Compound	System	Theory	Remark	Result
H-terminated Si(100)-(2×1) (one H per dimer atom)	Ni atom (in C10H10Ni; bonded to 8 C) of reacted NiCp2 (inserted into a surface Si-Si bond), surface coverage 0.85 nm⁻²	r2SCAN ΔSCF on r2SCAN+rVV10 geometries	its lab check passed, but had no case like this; its calibration, in a metal, may not carry over; other products may be lower; less sure for a transition metal in a compound	Ni 2p3/2 binding energy (referenced to the vacuum level of the adsorbate-free surface, calibrated to one measured line) 858.27 eV
clean NiSi(010) slab (Miller indices referred to the Pnma cell with b shortest)	surface Ni atom (bonded to H and 5 Si, and to Si of the adsorbate; 0.2 Å above the adsorbate-free surface's top heavy atom) beside reacted SiH4 (split into SiH3 (on Ni and Si) and H (on Si)), surface coverage 0.89 nm⁻²	RPBE ΔSCF on r2SCAN+rVV10 geometries	its lab check passed, but had no case like this; the thin slab distorts; the surface is metastable, as it has a lower form; its calibration, in a metal, may not carry over; other products may be lower	nickel 2p3/2 electron binding energy below the Fermi level after calibration against a single experimental peak 853.15 eV
bare, unpassivated (110) NiAl	surface Ni atom (bonded to 6 Al and 4 Ni, and to N of the adsorbate; level with the adsorbate-free surface's top heavy atom) beside intact adsorbed NH2, surface coverage 1.08 nm⁻²	PBEsol ΔSCF on r2SCAN+rVV10 geometries	its lab check passed, but had no case like this	nickel 2p3/2 electron binding energy below the Fermi level after calibration against a single experimental peak 852.52 eV; XPS chemical shift of Ni 2p3/2 from the substrate component -0.35 eV
gaseous bis(acetylacetonato)nickel (Ni(acac)2)	Ni atom (bonded to 4 O), isolated, in vacuum	PBEsol ΔSCF on r2SCAN+rVV10 geometries	its lab check passed, but lacked some of these elements; its calibration, in a metal, may not carry over; functionals disagree widely; less sure for a transition metal in a compound	EB(Ni 2p3/2) (E_vac = 0, calibrated to one experimental line) 859.42 eV